- CsHgS3Tm (Cmcm): r2SCAN+rVV10 volume 27.4 Å³/atom